Simulation summary

compound  space group  theory  remark  alloy formation enthalpy from the I41/a parent compounds CaWO4 and CaWSe4 [meV/atom]
WCaSe2O2  I4_1, tetragonal  r²SCAN  doubtful: the cell and its end members may not have kept one structure  210.2